Simulation summary

| crystal | symmetry | case | theory | remark | surface energy γ [J/m2] |
|---|---|---|---|---|---|
| Al$_2$Ga$_2$N$_3$P | P3m1, no. 156 | (11-20) facet, 8.3-Å-thick slab | DFT (LDA) | doubtful: it includes the strain energy of another functional's geometry | 1.05 |
| β-AsLiSe$_2$ | - | (010) facet, 8.1-Å-thick slab | PW91 | doubtful: it includes the strain energy of another functional's geometry | 0.20 |
| Zn3SSeTe | Cm | (010) surface, 8.2 Å film | DFT (LDA) | doubtful: it includes the strain energy of another functional's geometry | 0.53 |
| scheelite-type GeHfO$_4$ | - | (001) facet, 7.9-Å-thick slab | DFT (r2SCAN) | doubtful: it includes the strain energy of another functional's geometry | 1.23 |
| LaB6 | Pm-3m | (110) surface, 11.7 Å film | r2SCAN+D3(BJ) | doubtful: it includes the strain energy of another functional's geometry | 3.16 |
| CuPt-ordered Ga2PAs | R3m | (11-20) surface, 4.0 Å film | DFT (PBE) | - | 0.48 |
| rutile HfO2 | P42/mnm | (001) surface, 8.0 Å film | WC | doubtful: it includes the strain energy of another functional's geometry | 2.17 |
| CaO$_6$SrTi$_2$ | I-42m, no. 121 | (100) facet, 10.9-Å-thick slab | MACE-MPA-0 (machine-learned potential) | - | 0.84 |